Compound & Symmetry & Theory & Calculated band gap [eV] \\
\hline
CeLi2In & #225 & MS-PBEl & 0.00 \\